{"formula": "clean (110) surface of molybdenum", "case": "one impact of a neutral 25 eV Xe atom, 0° off normal, aimed 0.1 Å from the uppermost Mo, initial line of flight 0.10 Å from top Mo and 1.47 Å from Mo at depth 2.1 Å, T_sub = 0 K, at the time step with the largest force on the projectile", "xc": "r2SCAN molecular dynamics", "remark": "one trajectory, not a mean", "force experienced by the projectile [eV/Å]": 42.9, "distance from the impinging particle to its closest molybdenum neighbor [Å]": 1.86, "depth of the projectile relative to the highest host atom (positive below, negative above) [Å]": -1.66}
{"formula": "a-SiO2 surface model carrying 1.4 free OH per square nanometre", "case": "one impact of a neutral 5 eV F atom, perpendicular impact, aimed 0.34 Å laterally from an O atom 0.6 Å beneath the top and 1.46 Å from a Si atom 1.2 Å beneath the top, 0 K slab, at the instant of greatest force on the projectile", "xc": "r2SCAN molecular dynamics", "remark": "one trajectory, not a mean; a learned potential made the glass", "force experienced by the projectile [eV/Å]": 13.2, "distance from the impinging particle to its closest oxygen neighbor [Å]": 1.47, "depth of the projectile relative to the highest host atom (positive below, negative above) [Å]": -0.65}
{"formula": "F- and NH-containing amorphous Si3N4 after atomic rearrangement", "case": "one impact of a neutral 25 eV Ne atom, θ_i = 0°, b = 1.77 Å from H at +0.7 Å and 1.30 Å from N at 0 Å relative to the top, T_slab = 0 K, at max force on the projectile", "xc": "r2SCAN molecular dynamics", "remark": "one trajectory, not a mean; a learned potential made the glass", "force experienced by the projectile [eV/Å]": 29.0, "distance from the impinging particle to its closest silicon neighbor [Å]": 1.47, "depth of the projectile relative to the highest host atom (positive below, negative above) [Å]": 0.20, "E_kin of the projectile [eV]": 6.47}